DFT results

With transition-state theory on r2SCAN+rVV10, we obtain for the reaction [CH2O3S]H* + RuO4 → [CH2O3S]ORuO2(OH)* at a full inhibitor layer of methanesulfonic acid (bound by MeSO3H + OH* → CH3SO3* + H2O; 3.4 per nm²), less one molecule per cell, on amorphous SiO$_{2}$ film surface with an areal OH density of 4.1/nm² (1.45 nm² cell, gas at 10 Pa) (remark: not checked against measurements; an unconfirmed saddle; one patch of a glass that a learned potential made; the slab has a lower form; with estimated vibrations) a log10 of the net rate per site in s⁻¹, ignoring competing reactions (150 °C) of -9.9, a log10 of the net rate per site in s⁻¹, ignoring competing reactions (250 °C) of -8.0 and a log10 of the net rate per site in s⁻¹, ignoring competing reactions (350 °C) of -6.8.
Calculations on a vacant Hf site ($\mathrm{Va_{Hf}}$) in ordered Hf$_{0.5}$Zr$_{0.5}$O$_{2}$ in Pc (polar orthorhombic phase, Hf and Zr in alternate (001) planes, charge -3, spin 1/2, about C1 symmetry, nucleus: O with 1 Hf at 2.11 Å, 1 Zr at 2.14 Å and 1 O at 2.20 Å, with the most spin) with HSE06 (remark: this charge is never the stable one) yield a net p spin on the atom (in its PAW sphere) of 0.664 electrons.
With LDA, we obtain for rutile TiO2 with 2 Sc for Ti and 1 O vacancy in 8 formula units (lowest arrangement found, (001) film at +2% biaxial strain, space group Imm2) (remark: not checked against measurements) a strain energy relative to the stress-free cell of 23.1 meV per formula unit and a mean in-plane stress (positive if tensile) of 5.5 GPa.
Calculations on the reaction C5H7O2* + H2O → Hacac + OH* at a full inhibitor layer of acetylacetone (enol) (bound by Hacac → C5H7O2* + ½ H2; 3.4 per nm²) on bare (100) face of TiN (1.78 nm² cell) with rev-vdW-DF2//r2SCAN+rVV10 (remark: r2SCAN+rVV10 missed its lab check on layers' densities and losses) yield a reaction energy (from the separated reactants to the adsorbed products) of -0.11 eV, a reaction energy (from the separated reactants to the separated products) of 0.70 eV and a desorption energy of the gaseous product of 0.82 eV.